Simulation summary

Formula & System & Functional & Remark & Result \\
\hline
pristine NiAl(110) & ordered monolayer of the carboxylic acid C7HF5O2 (R-COOH → RCOO* + ½ H2, R = pentafluorophenyl) & optB88-vdW on rev-vdW-DF2 geometries & this kind of calculation missed its lab check & coverage Γ of lowest E per molecule (tested at 2.89, 3.46 and 4.33) 4.33 molecules/nm² \\
(110) face of bare tantalum & ordered monolayer of the amine C12H27N (R-NH2 → RNH2*, R = dodecyl) & rev-vdW-DF2 & this kind of calculation missed its lab check & coverage Γ of lowest E per molecule (tested at 3.72, 4.35 and 5.21) 3.72 molecules/nm² \\
uncoated rutile-phase SnO2(110) & ordered monolayer of the phosphonic acid C6H2F5O3P (R-PO(OH)2 → RPO3H* + H*, R = pentafluorophenyl, H* on a surface anion) & optB88-vdW on rev-vdW-DF2 geometries & this kind of calculation missed its lab check; sensitive to the slab's thickness; at one density or more, protons moved, so the layer isn't quite the equation's product & coverage Γ of lowest E per molecule (tested at 1.86, 2.33 and 3.11) 1.86 molecules/nm² \\
(100) face of bare copper & ordered monolayer of the alcohol C12H26O (R-OH → RO* + ½ H2, R = dodecyl) & rev-vdW-DF2 & this kind of calculation missed its lab check & coverage Γ of lowest E per molecule (tested at 3.94, 4.51 and 5.26) 4.51 molecules/nm² \\
bare monoclinic WO3(001) & ordered monolayer of the phosphonic acid C6H6F9O3P (R-PO(OH)2 → RPO3H* + H*, R = 1H,1H,2H,2H-perfluorohexyl, H* on a surface anion) & BEEF-vdW on rev-vdW-DF2 geometries & this kind of calculation missed its lab check; at one density or more, protons moved, so the layer isn't quite the equation's product & grafting density that minimizes the energy per molecule (candidates 1.84 and 3.69) 1.84 molecules/nm² \\
uncoated θ-TaN(0001) whose outermost layer is Ta & ordered monolayer of the thiol C8H18S (R-SH → RS* + ½ H2, R = octyl) & optB88-vdW on rev-vdW-DF2 geometries & this kind of calculation missed its lab check & coverage Γ of lowest E per molecule (tested at 3.84, 4.48 and 5.38) 4.48 molecules/nm² \\
bare MgO(100) & ordered monolayer of the phosphonic acid C8H19O3P (R-PO(OH)2 → RPO3H* + H*, R = octyl, H* on a surface anion) & BEEF-vdW on rev-vdW-DF2 geometries & this kind of calculation missed its lab check; at one density or more, protons moved, so the layer isn't quite the equation's product; at one density or more, the molecules pull a cation off the surface, and may etch it & coverage Γ of lowest E per molecule (tested at 3.25, 3.79 and 4.55) 4.55 molecules/nm² \\
pristine RuAl(110) & ordered monolayer of the phosphonic acid C2H7O3P (R-PO(OH)2 → RPO3H* + ½ H2, R = ethyl) & optB88-vdW on rev-vdW-DF2 geometries & this kind of calculation missed its lab check; r2SCAN+rVV10's magnetism here may be an artefact & grafting density that minimizes the energy per molecule (candidates 3.19 and 3.99) 3.99 molecules/nm² \\